compound, case, theory, remark, result
amorphous In-Ga oxide (In:Ga = 1:2), "O atom (neighbours Ga at 1.83 Å (which has 4 O), In at 2.04 Å (5 O), In at 2.12 Å (5 O); 2.56 Å from the defect) at interstitial H (charge -1; as H on metal; nearest metals Ga at 1.7 Å, In at 1.9 Å, Ga at 3.1 Å, Ga at 3.2 Å and In at 3.2 Å)", HSE06 on r2SCAN geometries, such values missed their lab check; a learned potential made the glass; usually not the lowest form at this charge; includes a lasting rearrangement of the glass, nuclear quadrupole coupling constant C_Q of ¹⁷O 5.69 MHz; η (EFG) 0.33
a-InGaO (In:Ga = 1:5), "O atom (bonded to 3 Ga; 2.84 Å from the defect) at an O vacancy holding two H (charge +2; as one H on metal and a hydroxyl; the missing O was bonded to 3 Ga; nearest metals Ga at 1.8 Å, Ga at 2.1 Å, Ga at 2.1 Å, Ga at 3.1 Å and Ga at 3.6 Å)", r2SCAN meta-GGA, "such values missed their lab check; a learned potential made the glass; the sign means little, as η is near 1", nuclear quadrupole coupling constant C_Q of ¹⁷O 3.96 MHz; η (EFG) 0.97
amorphous In-Ga-Zn oxide (In:Ga:Zn = 2:1:1), "O atom (bonded to 3 In; 2.80 Å from the defect) at an O vacancy holding two H (charge +2; as one H on metal and a hydroxyl; the missing O was bonded to 1 In, 2 Ga and 1 Zn; nearest metals Ga at 1.7 Å, Zn at 2.0 Å, In at 2.2 Å, Ga at 2.9 Å and In at 3.8 Å)", r2SCAN meta-GGA, such values missed their lab check; a learned potential made the glass, nuclear quadrupole coupling constant C_Q of ¹⁷O -3.35 MHz; η (EFG) 0.74
a-InZnO (In:Zn = 1:2), "O atom (bonded to 1 In and 3 Zn; 2.99 Å from the defect) at interstitial H (charge -1; as H on metal; nearest metals Zn at 1.6 Å, In at 1.8 Å, Zn at 2.3 Å, Zn at 3.3 Å and In at 3.4 Å)", r2SCAN meta-GGA, such values missed their lab check; a learned potential made the glass; usually not the lowest form at this charge, nuclear quadrupole coupling constant C_Q of ¹⁷O 2.94 MHz; η (EFG) 0.86
a-GaZnO (Ga:Zn = 2:1), "O atom (bonded to 3 Ga and 1 Zn; 2.96 Å from the defect) at an O vacancy with one H 2.0 Å away (charge -1; as H on metal; the missing O was bonded to 2 Ga and 2 Zn; the metals nearest to the vacant site are Ga at 1.5 Å, Zn at 1.6 Å, Ga at 2.0 Å, Zn at 2.7 Å and Zn at 2.8 Å)", HSE06 on r2SCAN geometries, such values missed their lab check; a learned potential made the glass; metals trap two of the electrons, nuclear quadrupole coupling constant C_Q of ¹⁷O -2.11 MHz
non-crystalline In–Ga–Zn oxide with [In]:[Ga]:[Zn] = 2:1:3, "O atom (bonded to 2 In and 2 Zn; 3.64 Å from the defect) at interstitial H (charge +1; as a hydroxyl; nearest metals Zn at 2.4 Å, Zn at 2.5 Å, In at 2.5 Å, Ga at 2.7 Å and In at 2.7 Å)", r2SCAN meta-GGA, "such values missed their lab check; a learned potential made the glass; includes a lasting rearrangement of the glass; the sign means little, as η is near 1", nuclear quadrupole coupling constant C_Q of ¹⁷O 2.26 MHz; η (EFG) 0.96
amorphous In-Ga oxide (In:Ga = 2:1), "O atom (bonded to 2 In and 1 Ga; 3.19 Å from the defect) at an O vacancy (charge +2; the missing O was bonded to 1 In and 2 Ga; nearest metals Ga at 2.1 Å, Ga at 2.2 Å, In at 2.3 Å, Ga at 3.2 Å and In at 3.5 Å)", HSE06 on r2SCAN geometries, such values missed their lab check; a learned potential made the glass, nuclear quadrupole coupling constant C_Q of ¹⁷O 4.69 MHz
amorphous In-Ga-Zn oxide (In:Ga:Zn = 1:1:2), "O atom (bonded to 1 Ga and 3 Zn at 1.94 to 2.13 Å), defect-free, quenched sample 8", r2SCAN meta-GGA, such values missed their lab check; a learned potential made the glass, nuclear quadrupole coupling constant C_Q of ¹⁷O -2.88 MHz; η (EFG) 0.64
amorphous Ga-Zn oxide (Ga:Zn = 1:2), "O atom (bonded to 1 Ga and 2 Zn; 3.27 Å from the defect) at an O vacancy holding one H (charge -1; as H on metal; the missing O was bonded to 4 Zn; nearest metals Zn at 1.7 Å, Zn at 2.0 Å, Zn at 2.3 Å, Zn at 2.7 Å and Zn at 3.3 Å)", r2SCAN meta-GGA, "such values missed their lab check; a learned potential made the glass; it may ionize in a larger cell; metals trap two of the electrons, and in HSE06 such forms are almost never as stable as charge +1; includes a lasting rearrangement of the glass", nuclear quadrupole coupling constant C_Q of ¹⁷O 5.37 MHz; η (EFG) 0.45
non-crystalline In–Ga–Zn oxide with [In]:[Ga]:[Zn] = 3:2:1, "O atom (bonded to 2 In and 2 Ga; 2.82 Å from the defect) at an O vacancy with one H 3.5 Å away (charge -1; as H on metal; the missing O was bonded to 1 Ga and 3 Zn; the metals nearest to the vacant site are Zn at 1.5 Å, Ga at 1.7 Å, Zn at 2.0 Å, In at 3.3 Å and Ga at 3.5 Å)", HSE06 on r2SCAN geometries, "such values missed their lab check; a learned potential made the glass; metals trap two of the electrons, and in HSE06 such forms are almost never as stable as charge +1", nuclear quadrupole coupling constant C_Q of ¹⁷O 2.64 MHz
non-crystalline In–Ga–Zn oxide with [In]:[Ga]:[Zn] = 3:1:1, "O atom (bonded to 3 In; 2.37 Å from the defect) at an O vacancy (charge +2; the missing O was bonded to 1 In, 1 Ga and 1 Zn; nearest metals In at 2.1 Å, Ga at 2.1 Å, Zn at 2.4 Å, In at 3.2 Å and Ga at 3.3 Å)", HSE06 on r2SCAN geometries, such values missed their lab check; a learned potential made the glass, nuclear quadrupole coupling constant C_Q of ¹⁷O 5.23 MHz
a-GaZnO (Ga:Zn = 5:1), "O atom (bonded to 3 Ga; 2.25 Å from the defect) at interstitial H (charge -1; as a hydroxyl; nearest metals Ga at 2.4 Å, Ga at 2.5 Å, Ga at 2.8 Å, Ga at 3.0 Å and Ga at 3.2 Å)", r2SCAN meta-GGA, such values missed their lab check; a learned potential made the glass; metals trap two of the electrons; includes a lasting rearrangement of the glass, nuclear quadrupole coupling constant C_Q of ¹⁷O 4.53 MHz; η (EFG) 0.56
amorphous In-Zn oxide (In:Zn = 1:1), "O atom (neighbours Zn at 1.98 Å (which has 4 O), Zn at 1.98 Å (3 O), Zn at 2.08 Å (6 O), In at 2.23 Å (6 O); 2.5 Å from the defect) at an O vacancy holding one H (charge -1; as H on metal; the missing O was bonded to 1 In and 3 Zn; nearest metals Zn at 2.2 Å, Zn at 2.2 Å, Zn at 2.2 Å, In at 2.3 Å and Zn at 2.7 Å)", r2SCAN meta-GGA, "such values missed their lab check; a learned potential made the glass; it may ionize in a larger cell; metals trap two of the electrons, and in HSE06 such forms are almost never as stable as charge +1", nuclear quadrupole coupling constant C_Q of ¹⁷O 2.87 MHz; η (EFG) 0.74
a-InZnO (In:Zn = 5:1), "O atom (bonded to 3 In; 3.22 Å from the defect) at an O vacancy holding two H (charge +2; as one H on metal and a hydroxyl; the missing O was bonded to 2 In and 1 Zn; nearest metals Zn at 1.8 Å, In at 2.2 Å, In at 2.5 Å, In at 3.4 Å and In at 3.4 Å)", LAK on r2SCAN geometries, such values missed their lab check; a learned potential made the glass, nuclear quadrupole coupling constant C_Q of ¹⁷O 4.90 MHz
Ga2O3 with an amorphous structure, "O atom (bonded to 3 Ga; 3.06 Å from the defect) at an O vacancy (charge 0; the missing O was bonded to 3 Ga; nearest metals Ga at 1.7 Å, Ga at 1.7 Å, Ga at 2.1 Å, Ga at 3.1 Å and Ga at 3.2 Å)", HSE06 on r2SCAN geometries, such values missed their lab check; a learned potential made the glass, nuclear quadrupole coupling constant C_Q of ¹⁷O 6.53 MHz
amorphous Ga-Zn oxide (Ga:Zn = 1:1), "O atom (bonded to 3 Ga; 3.88 Å from the defect) at an O vacancy holding one H (charge +1; as H on metal; the missing O was bonded to 1 Ga and 2 Zn; nearest metals Zn at 2.0 Å, Ga at 2.1 Å, Zn at 2.3 Å, Ga at 2.9 Å and Ga at 3.2 Å)", HSE06 on r2SCAN geometries, such values missed their lab check; a learned potential made the glass, nuclear quadrupole coupling constant C_Q of ¹⁷O 5.58 MHz